Task: estimate the r2SCAN+rVV10 result for Co6NiCu5 in Pm, no. 6.
Answer: DOS within ~0.4 eV of EF 0.706 states/eV per atom, spin polarization P close to the Fermi level -59.73 % and largest local spin magnetic moment μ_spin 1.998 μ_B

Task: estimate the DFT (LDA) result for Ti2TaNi2Al5 in P4/mbm, no. 127.
Answer: DOS within ~0.4 eV of EF 0.641 states/eV per atom

Task: estimate the r2SCAN-L result for a neutral As vacancy in Y6As2PS3 in P-1, no. 2 (36-atom supercell).
Answer: DOS within ~0.4 eV of EF 0.357 states/eV per atom

Q: What does DFT (LDA) give for Co substituting for Fe (12-fold site) in Fe5GaP in P4/mmm (1 in 20)?
A: The DOS within ~0.4 eV of EF is 1.018 states/eV per atom, the spin polarization P close to the Fermi level is -63.62 %, the total magnetic moment per cell is 38.54 μ_B and the largest local spin magnetic moment μ_spin is 2.259 μ_B.

Task: estimate the hybrid DFT (HSE06) result for Ta incorporated on the Ti sublattice in Ti2VMo2 in R-3m, no. 166 (1 in every 14 substituted).
Answer: DOS within ~0.4 eV of EF 0.865 states/eV per atom

Q: What does mBEEF give for ZrPdSb in Pnma, no. 62?
A: The DOS within ~0.4 eV of EF is 0.466 states/eV per atom.

Q: What does DFT (PBEsol) give for Ir substituting for Co in SrCo2PAs in I4mm (1 in 10)?
A: The DOS within ~0.4 eV of EF is 0.706 states/eV per atom, the spin polarization P close to the Fermi level is 12.38 %, the total magnetic moment per cell is 2.755 μ_B and the largest local spin magnetic moment μ_spin is 0.400 μ_B.

Task: estimate the DFT (PBEsol) result for a neutral Ta-on-Pd antisite (site 4 of 4) in TaPd9Sb2 in P4/mmm (24-atom cell).
Answer: DOS within ~0.4 eV of EF 0.540 states/eV per atom

Q: What does hybrid DFT (HSE06) give for Sb incorporated on the Al sublattice in CsCl-type rhodium aluminide (1 in every 16 substituted)?
A: The DOS within ~0.4 eV of EF is 0.348 states/eV per atom.

Task: estimate the mBEEF result for Ti6WCo5 in Immm, no. 71.
Answer: DOS within ~0.4 eV of EF 0.543 states/eV per atom, spin polarization P close to the Fermi level 48.89 % and largest local spin magnetic moment μ_spin 1.256 μ_B

Q: What does hybrid DFT (HSE06) give for Ir substituting for Al in β1-Cu3Al in Fm-3m (1 in 8)?
A: The DOS within ~0.4 eV of EF is 0.221 states/eV per atom.

Task: estimate the hybrid DFT (HSE06) result for a neutral Y vacancy in LaYSeS in R3m, no. 160 (28-atom supercell).
Answer: DOS within ~0.4 eV of EF 0.339 states/eV per atom

Q: What does DFT (PBEsol) give for Sn incorporated on the Ge sublattice in Y5Ge3 in P63/mcm, no. 193 (1 in every 12 substituted)?
A: The DOS within ~0.4 eV of EF is 0.648 states/eV per atom.

Task: estimate the AM05 result for Sn incorporated on the Ga sublattice in NbRhCoGa in I-4m2, no. 119 (20% Sn doping).
Answer: DOS within ~0.4 eV of EF 0.660 states/eV per atom

Task: estimate the hybrid DFT (HSE06) result for a neutral Ti vacancy (site 2 of 2) in Ti3VC3 in Cmcm (28-atom cell).
Answer: DOS within ~0.4 eV of EF 0.374 states/eV per atom

Task: estimate the DFT (r2SCAN) result for Ti5GeSi2 in Fmmm, no. 69.
Answer: DOS within ~0.4 eV of EF 0.968 states/eV per atom

Task: estimate the DFT (LDA) result for the neutral Ca self-interstitial in CaAu6Ge2 in P4/mmm, no. 123 (36-atom supercell).
Answer: DOS within ~0.4 eV of EF 0.307 states/eV per atom

Q: What does DFT (r2SCAN) give for Zn incorporated on the Au sublattice (10-fold site) in MgAu5As in P4/mmm, no. 123 (1 in every 20 substituted)?
A: The DOS within ~0.4 eV of EF is 0.338 states/eV per atom.

Q: What does DFT (PBEsol) give for a neutral Ni vacancy in Ta2V3Ni in R-3m (24-atom cell)?
A: The DOS within ~0.4 eV of EF is 1.181 states/eV per atom.

Task: estimate the mBEEF result for HfZr2TiN4 in P4mm.
Answer: DOS within ~0.4 eV of EF 0.369 states/eV per atom

Q: What does DFT (PBEsol) give for the neutral Zn self-interstitial in Ba2MgAg3Zn4 in P-4m2, no. 115 (30-atom supercell)?
A: The DOS within ~0.4 eV of EF is 0.534 states/eV per atom.

Q: What does DFT (PBEsol) give for a neutral C interstitial in SrMg2In9 in P4/mmm (24-atom cell)?
A: The DOS within ~0.4 eV of EF is 0.421 states/eV per atom.

Q: What does rMS-RPBEl give for Ti11PdIr4 in Cc, no. 9 (large pair separation)?
A: The DOS within ~0.4 eV of EF is 1.105 states/eV per atom.

Task: estimate the rVV10 result for a neutral Nb vacancy (site 4 of 4) in Nb4WSe10 in Cm (45-atom cell) (remark: doubtful: it relaxed to a cell whose proportions differ from the given one's by over 8%).
Answer: DOS within ~0.4 eV of EF 0.628 states/eV per atom

Task: estimate the DFT (PBEsol) result for Nb6Mo5Co in C2/m, no. 12.
Answer: DOS within ~0.4 eV of EF 0.689 states/eV per atom

Task: estimate the hybrid DFT (HSE06) result for In incorporated on the Zn sublattice in Cr4ZnC2P in P-6m2, no. 187 (1 in every 4 substituted).
Answer: DOS within ~0.4 eV of EF 0.328 states/eV per atom, spin polarization P close to the Fermi level 5.81 %, total magnetic moment per cell 42.03 μ_B and largest local spin magnetic moment μ_spin 2.754 μ_B

Q: What does DFT (r2SCAN) give for Cd substituting for In (site 3 of 3) in Ca2In8Ga in Cmmm (1 in 24)?
A: The DOS within ~0.4 eV of EF is 0.434 states/eV per atom.

Task: estimate the r2SCAN+rVV10+SOC result for auricupride (AuCu3).
Answer: DOS within ~0.4 eV of EF 0.286 states/eV per atom

Task: estimate the hybrid DFT (HSE06) result for lanthanum monosilicide in P21/m, no. 11.
Answer: DOS within ~0.4 eV of EF 0.633 states/eV per atom

Q: What does DFT (PBEsol) give for Sb incorporated on the Cu sublattice in tetragonal SrCuO2 (12.5% Sb doping)?
A: The DOS within ~0.4 eV of EF is 0.173 states/eV per atom.

Task: estimate the hybrid DFT (HSE06) result for a neutral Sr vacancy (next to 4 Sn and 12 Zn) in Sr2Zn5Sn3 in P4mm, no. 99 (30-atom supercell).
Answer: DOS within ~0.4 eV of EF 0.260 states/eV per atom

Q: What does DFT (r2SCAN) give for Cu2RhTi2Al in I4/mmm, no. 139?
A: The DOS within ~0.4 eV of EF is 0.786 states/eV per atom.